First-principles data

Q: What does HSE06 give for β-UCdO₄ (uniaxial strain ∥ [001]: +2.4%, transverse dimensions constant)?
A: The calculated band gap is 3.83 eV.

Task: estimate the LDA result for HSbS2 (space group C2/m) (remark: doubtful).
Answer: hole mass (harmonic mean over directions) 0.522 m_e

Task: estimate the PET-OMat-S (machine-learned potential) result for Pb₃Mg₅S₈ (space group P3m1) (remark: without LO-TO splitting).
Answer: highest zone-center phonon 351 cm⁻¹

Task: estimate the PBEsol result for V₇Cr₆ (space group R-3m) (+4.5% (0001) biaxial strain, out-of-plane dimension fixed) (remark: doubtful: the average over energy may be far from the value at the Fermi level itself, and can even change the other way).
Answer: density of states within about 0.4 eV of the Fermi level 1.107 states/eV per atom

Q: What does PBEsol give for Nb₂Ru₃IrCo₂ (space group Pmm2) (P = 15 GPa)?
A: The volume is 12.9 Å³ per atom.

Q: What does PET-OMat-S (machine-learned potential) give for MnGe2 (space group C2/m)?
A: The volume is 14.9 Å³ per atom.

Task: estimate the r2SCAN result for RbAlBiH (space group P3m1).
Answer: density 4.756 g/cm³, mean distance to the nearest neighbour 2.216 Å, lattice constant a 4.527 Å, lattice constant c 6.345 Å and mean distance from the Al site to its first shell of neighbours 1.649 Å

Q: What does r2SCAN give for Ti4NiRh (space group P4/mmm) (-3% biaxial strain in the (001) plane, other dimensions held)?
A: The mean distance to the nearest neighbour is 2.595 Å, the shortest distance from Rh to its first shell of neighbours is 2.627 Å and the longest distance from Rh to its first shell of neighbours is 2.627 Å.